DFT results

Task: estimate the DFT-r2SCAN result for CaLaSiI3 in P3m1.
Answer: compression modulus 14 GPa

Task: estimate the r²SCAN, Reuss's bound at 300 K result for Ca3ZnAl6O13 (calcium zinc aluminum oxide) in R3m.
Answer: bulk modulus in the Reuss approximation at T = 300 K from the r2SCAN meta-GGA 102.0 GPa

Q: What does r²SCAN+D4 give for Y3C2 in P-3m1?
A: The average volume per atom is 21 Å³/atom.

Q: What does r²SCAN, quasi-harmonic to first order give for intermetallic Ti2Zn3Al3 in Pmmm?
A: The r²SCAN orientation-averaged coefficient of linear thermal expansion at 300 K is 11.5 ×10⁻⁶ K⁻¹, the linear thermal expansivity α averaged from 300 K to 1000 K using the r2SCAN meta-GGA is 12.5 ×10⁻⁶ K⁻¹, the r2SCAN-calculated mean Grüneisen constant at 300 K is 1.56 and the isochoric temperature derivative of pressure at 300 K from r2SCAN is 3.92 MPa/K.

As measured, InS (Pnnm) has a band gap of 1.9 eV (orthorhombic).
Task: estimate the DFT-HSE06 result for orthorhombic InS.
Answer: computed bandgap 1.9 eV

Q: What does r²SCAN+rVV10 give for HgCdAs4 (mercury cadmium arsenide) in C222_1?
A: The compression modulus is 38 GPa.

Q: What does DFT-r2SCAN give for In2N (indium nitride) in P-3m1?
A: The ΔHf is 0.1 eV per atom.

Task: estimate the r²SCAN+U result for Sm2V2O7 in Fd-3m (remark: 4f moments left out).
Answer: highest magnetic moment on any atom 0.86 μ_B, Js 0.18 T and magnetic energy difference ΔE = E_other − EFM (lowest-energy other order) 6 meV per magnetic atom